Task: estimate the DFT (PBE) result for monoclinic Sc$_{2}$NiSi (P2$_{1}$/m).
Answer: density 4.16 g/cm³, energy above competing phases 33 meV/atom, cohesive energy 5.08 eV/atom and states at Fermi level 0.30 per eV per atom

Q: What does r2SCAN+rVV10 give for monoclinic Hg$_{6}$B$_{8}$O$_{15}$ (P2/c)?
A: The density is 6.80 g/cm³, the energy above competing phases is 29 meV/atom and the cohesive energy is 5.23 eV/atom.

Task: estimate the r2SCAN+U result for orthorhombic TlCrO$_{3}$ (Pnma).
Answer: density 9.11 g/cm³ and energy above competing phases 50 meV/atom

Q: What does r2SCAN meta-GGA give for hexagonal Ni$_{2}$AsSe (P$\bar{6}$m2)?
A: The density is 7.67 g/cm³, the cohesive energy is 3.95 eV/atom and the states at Fermi level is 0.64 per eV per atom.

Q: What does DFT (PBE) give for orthorhombic GaSeCl (Pnnm)?
A: The density is 3.34 g/cm³, the energy above competing phases is -40 meV/atom and the cohesive energy is 3.10 eV/atom.
Measurements on GaSeCl (phase not stated) find a density of 3.54 g/cm³.

Task: estimate the r2SCAN meta-GGA result for Ca2Ru2O7 (Fd-3m).
Answer: density 4.94 g/cm³, energy above competing phases 6 meV/atom and cohesive energy 5.31 eV/atom

Q: What does r2SCAN+rVV10 give for trigonal Li$_{2}$GeC$_{3}$Br$_{4}$ (P$\bar{3}$m1)?
A: The density is 3.37 g/cm³, the cohesive energy is 4.46 eV/atom and the states at Fermi level is 0.006 per eV per atom.

Task: estimate the r2SCAN meta-GGA result for tetragonal Fe$_{2}$CoPt (P4/mmm).
Answer: density 11.76 g/cm³, cohesive energy 5.14 eV/atom and states at Fermi level 0.676 per eV per atom

Task: estimate the r2SCAN meta-GGA result for KMn2P2 (P-3m1).
Answer: density 3.23 g/cm³, energy above competing phases 60 meV/atom, cohesive energy 3.43 eV/atom and states at Fermi level 0.27 per eV per atom

Task: estimate the r2SCAN+rVV10 result for orthorhombic Li$_{2}$Mn$_{3}$S$_{4}$ (Pban).
Answer: density 2.84 g/cm³, energy above competing phases 97 meV/atom and cohesive energy 4.02 eV/atom

Task: estimate the DFT (PBE) result for cubic Er$_{2}$MgSe$_{4}$ (Fd$\bar{3}$m).
Answer: density 5.73 g/cm³ and energy above competing phases 6 meV/atom

Task: estimate the vdW-DF-cx result for rhombohedral MgPtO$_{3}$ (R3c).
Answer: density 8.39 g/cm³ and energy above competing phases 10 meV/atom